Calculated properties

crystal & system & theory & remark & result \\
\hline
free-standing (100) slab of antipolar orthorhombic (Pbca) Hf0.5Zr0.5O2 with 6 cation layers & indexed on a 10.0 × 5.2 × 5.1 Å cell, Hf and Zr in alternate planes, with 1 × (O added as a peroxide) on each face per 27 Å² cell & HSE06 on r2SCAN+rVV10 geometries & not checked against measurements; the k-mesh can miss a band edge & ionisation energy (mean of both faces) 8.09 eV; electron affinity (mean of both faces) 2.76 eV; calculated band gap (counting any surface states) 5.33 eV \\
free-standing 4-cation-layer film of hexagonal P-3m1 La2O3 with (10-10) faces & indexed on a 3.9 × 3.9 × 6.1 Å cell, 2×1 cell, with 5 H2O taken up on each face per 48 Å² cell & one-shot HSE06 on r2SCAN+rVV10 orbitals and geometries & this method missed its lab check; sensitive to the arrangement of H; the k-mesh can miss a band edge & ionisation energy (from the bulk band edge, mean of both faces) 6.23 eV \\
substrate-free ultrathin film of anatase-type TiO2 (parent space group I41/amd, (101) orientation, 6 cation layers) & 2×1 cell, bare, doped with 2 N for O and 1 O vacancy per 39 Å² cell, dopants in the outermost cation layer & r2SCAN+rVV10 & not checked against measurements; the k-mesh can miss a band edge & ionisation energy (face near the dopants) 6.35 eV; ionisation energy (far face) 7.19 eV; electron affinity (face near the dopants) 4.22 eV; electron affinity (far face) 5.05 eV; calculated band gap (counting any surface states) 2.13 eV \\
a free-standing (101) film of 6 cation layers cut from tetragonal (P42/nmc) ZrO2 & indexed on a 3.6 × 3.6 × 5.2 Å cell, with 2 H2O taken up on each face per 45 Å² cell & r2SCAN+rVV10 & not checked against measurements; sensitive to the arrangement of H; the k-mesh can miss a band edge & ionisation energy (mean of both faces) 6.88 eV; electron affinity (mean of both faces) 2.27 eV; calculated band gap (counting any surface states) 4.61 eV \\
M-phase (P21/c) HfO2 (010) film with 5 layers of metal ions and vacuum on both sides & bare & r2SCAN+rVV10 & not checked against measurements; the k-mesh can miss a band edge & ionisation energy (mean of both faces) 8.22 eV; electron affinity (mean of both faces) 4.31 eV \\